{"compound": "alpha-cristobalite SiO2 (101) surface carrying 4.9 × 10¹⁴ single silanols/cm²", "system": "band of the torsion of OH bonded to Si (one mode per cell) at the reacting site before the step O-Hf(C5H5)2Cl* + H2O → O-Hf(C5H5)2(OH)* + HCl (earlier: HfCp2Cl2 binds at O-H and loses Cl as HCl), lateral cell size 1.6 nm²", "method": "rev-vdW-DF2", "remark": "such values missed their lab check in r2SCAN+rVV10; less sure, as it couples to atoms that were held", "harmonic vibrational wavenumber ν̃ [1/cm]": 495}